First-principles data

mBJ run on Y2ScGaN4 (space group R-3m), uniaxial strain ∥ [1-100]: -4.5% finished: orientationally averaged effective hole mass (harmonic average) = 0.556 m0